Computed values

formula & theory & remark & result \\
\hline
orthorhombic AuSn₄(110) on a cubic BeS(110) substrate & r2SCAN+rVV10 & this method failed a lab check: work of separation & ideal work of separation (W_sep) 0.270 J m-2 \\
I-42d CuBSe2(101) on Pm-3m KZnF3(110) & r2SCAN+rVV10 & - & ideal work of separation (W_sep) 0.538 J m-2; shortest interatomic distance across the interface 2.06 Å; interface dipole Δ 0.177 eV \\
Fm-3m Al(110) on P63/mcm Zr5Si3(10-10), fit 3 & r2SCAN+rVV10 & - & ideal work of separation (W_sep) 3.26 J m-2; shortest interatomic distance across the interface 2.42 Å; contact potential difference Φ(film) − Φ(substrate) 0.526 eV \\
cubic PbSe(110) on a monoclinic InTaO₄(110) substrate & r2SCAN+rVV10 & - & ideal work of separation (W_sep) 0.664 J m-2; shortest interatomic distance across the interface 2.33 Å; interface dipole Δ -0.140 eV \\
cubic TiC(100) on a cubic SnF₃(100) substrate & r2SCAN+rVV10 & this method failed a lab check: work of separation & ideal work of separation (W_sep) 1.17 J m-2 \\
monoclinic HfS₃(001) on a cubic Cu₂O(110) substrate, fit 2 & r2SCAN+rVV10 & - & ideal work of separation (W_sep) 0.730 J m-2; shortest interatomic distance across the interface 2.12 Å; interface dipole Δ 0.144 eV \\
orthorhombic TlAgTe(001) on a hexagonal WSe₂(0001) substrate & r2SCAN+rVV10 & - & ideal work of separation (W_sep) 0.290 J m-2; shortest interatomic distance across the interface 3.28 Å; interface dipole Δ -0.115 eV \\
orthorhombic GeF₂(101) on a rhombohedral MgTiO₃(0001) substrate & r2SCAN+rVV10 & - & ideal work of separation (W_sep) 1.34 J m-2; shortest interatomic distance across the interface 1.87 Å; interface dipole Δ 1.39 eV \\
Cmcm AgCuS(010) on P-4m2 AlInP2(001) [zincblende (100)] & r2SCAN+rVV10 & - & ideal work of separation (W_sep) 0.879 J m-2; shortest interatomic distance across the interface 2.49 Å; interface dipole Δ 0.690 eV \\
tetragonal Sr₂ZnN₂(001) on a tetragonal SnO(001) substrate, fit 2 & r2SCAN+rVV10 & - & ideal work of separation (W_sep) 0.430 J m-2; shortest interatomic distance across the interface 3.58 Å; interface dipole Δ -2.30 eV \\
tetragonal HfSiO₄(110) on a tetragonal MgH₂(100) substrate, fit 2 & r2SCAN+rVV10 & - & ideal work of separation (W_sep) 2.12 J m-2; shortest interatomic distance across the interface 1.92 Å; interface dipole Δ 0.937 eV \\
I-42d AgInS2(110) on F-43m ThNiSn(110) & r2SCAN+rVV10 & - & ideal work of separation (W_sep) 1.95 J m-2; shortest interatomic distance across the interface 2.35 Å; interface dipole Δ 1.68 eV \\